Ba4PdPt3 (Pmm2)
functional: r2SCAN
V/N: 30 Å3/atom